Computed values

Compound, System, Method, Remark, E_seg vs. substitutional solute in bulk Cu (E_seg < 0: segregation favored) [eV]
Ti solute in the Σ19 (331)/[1-10] symmetrical tilt grain boundary of fcc Cu, "substituting for Cu on the boundary plane, one solute atom per 1.11 nm²", r2SCAN meta-GGA, this method missed its lab check, -0.23
zirconium at the coincidence-lattice interface of copper (111) with the titanium-terminated (111) face of TiN, "substituting for Cu 1.1 Å from the interface plane, one solute atom per 0.66 nm², matched at 4:3 surface cells, rotated by 30°, TiN strained by -2.4% and -2.4%", r2SCAN meta-GGA, "not checked against measurements; an idealized interface, with no sites tried inside the TiN", 0.31